MoIr6Rh in P-6m2, No. 187, neutral Ir-site vacancy (site 2 of 2), supercell of 24 atoms | DFT-r2SCAN | mean outward shift of the defect site's first shell of neighbours -0.030 Å | largest shift of a host atom 0.090 Å
strontium borophosphate in P3121, No. 152, neutral O-site vacancy (next to 1 P), supercell of 24 atoms | DFT-HSE06 | mean outward shift of the defect site's first shell of neighbours -0.133 Å | largest shift of a host atom 0.384 Å
LuFe4Al8 in I4/mmm, No. 139, neutral Al-site vacancy (12-fold site), supercell of 26 atoms | DFT-PBEsol | mean outward shift of the defect site's first shell of neighbours -0.043 Å | largest shift of a host atom 0.224 Å
NaYCo4O8 in F-43m, No. 216, neutral Y on the Co site, supercell of 28 atoms | DFT-PBEsol | mean outward shift of the defect site's first shell of neighbours 0.251 Å
NaCoNi2O6 in C2/m, neutral O vacancy (site 1 of 2), 30-atom cell | DFT-HSE06 | mean outward shift of the defect site's first shell of neighbours 0.001 Å | largest shift of a host atom 0.253 Å
Zr5P2Se4 in C2/m, No. 12, neutral Se-site vacancy (6-fold site), supercell of 33 atoms | rVV10 | mean outward shift of the defect site's first shell of neighbours 0.013 Å | largest shift of a host atom 0.082 Å
In3As2Sb in P63mc, No. 186, neutral As-site vacancy (site 1 of 2), supercell of 36 atoms | DFT-r2SCAN | mean outward shift of the defect site's first shell of neighbours -0.393 Å | largest shift of a host atom 1.109 Å
BaPd2GeAs in I4/mmm, No. 139, neutral Pd-site vacancy (5-fold site), supercell of 30 atoms | DFT-r2SCAN | mean outward shift of the defect site's first shell of neighbours -0.169 Å | largest shift of a host atom 0.249 Å
Si6C5Ge in C222, No. 21, neutral Si-site vacancy (3-fold site), supercell of 48 atoms | DFT-r2SCAN | mean outward shift of the defect site's first shell of neighbours 0.006 Å | largest shift of a host atom 1.785 Å
ScPdGa5 in P4/mmm, No. 123, neutral Sc on the Pd site, supercell of 28 atoms | DFT-r2SCAN | mean outward shift of the defect site's first shell of neighbours 0.061 Å | largest shift of a host atom 0.061 Å
InAlPSb in Pmc21, No. 26, neutral Sb on the In site, supercell of 32 atoms | DFT-r2SCAN | mean outward shift of the defect site's first shell of neighbours 0.134 Å | largest shift of a host atom 0.275 Å
In7GaSe7S in Pm, No. 6, neutral In-site vacancy (site 2 of 7), supercell of 32 atoms | r²SCAN+D3(BJ) | mean outward shift of the defect site's first shell of neighbours -0.336 Å | largest shift of a host atom 1.574 Å
Mg2Ga3AlO8 in R3m, No. 160, neutral O-site vacancy (next to 1 Al and 3 Ga), supercell of 28 atoms | DFT-r2SCAN | mean outward shift of the defect site's first shell of neighbours 0.004 Å | largest shift of a host atom 0.100 Å
TaMo3S7Te in P3m1, neutral Mo vacancy (site 3 of 3), 36-atom cell | r²SCAN+rVV10 | mean outward shift of the defect site's first shell of neighbours 0.169 Å | largest shift of a host atom 0.420 Å
CaAg2GeSi in I4mm, No. 107, neutral Si on the Ge site, supercell of 25 atoms | DFT-r2SCAN | mean outward shift of the defect site's first shell of neighbours -0.055 Å | largest shift of a host atom 0.066 Å
Y4SbBi3 in P2/c, No. 13, neutral Sb-site vacancy, supercell of 32 atoms | DFT-r2SCAN | mean outward shift of the defect site's first shell of neighbours 0.051 Å | largest shift of a host atom 0.053 Å